With GGA-PBEsol, we obtain for trigonal Sn$_2$Hf$_4$CN in P$\bar{3}$m1 a DOS within ~0.2 eV of E$_F$ of 0.352 states/eV per atom.

Calculations on HfTi4N5 in Immm (at 8 GPa) with LAK yield a DOS within ~0.2 eV of E$_F$ of 0.384 states/eV per atom.

Calculations on orthorhombic platinum indium arsenide (Pt$_2$InAs) in Pmn2$_1$ with GGA-PBE yield a DOS within ~0.2 eV of E$_F$ of 0.287 states/eV per atom.

With rSCAN, we obtain for cubic lead tungsten sulfide (Pb$_3$WS$_6$) in Fm$\bar{3}$m (remark: doubtful) a DOS within ~0.2 eV of E$_F$ of 0.218 states/eV per atom.